Simulation summary

r2SCAN shifted to the HSE06 gap predicts that TiGd4O4Se4 (space group C2/m, monoclinic) has a long-wavelength refractive index of 2.66, a high-frequency dielectric constant of 7.09, a refractive index at a wavelength of 589 nm of 2.36, a long-wavelength refractive-index anisotropy of 0.525, a Δn(589 nm) of 0.656 and an optical absorption edge at 1 μm⁻¹ (direct transitions only) of 1.41 eV.